We ran r2SCAN+rVV10 on MgP6Pa2Sr3 [C2/m, monoclinic] and found that its electron occupation of the 6d subshell per protactinium atom is 3.0, its electron occupation of the 5f subshell per protactinium atom is 1.6, its mean energy of the filled protactinium 5f states measured from the valence band edge is -0.59 eV, its electron occupation of the 3p subshell per phosphorus atom is 4.2 and its mean energy of the filled phosphorus 3p states measured from the valence band edge is -1.22 eV.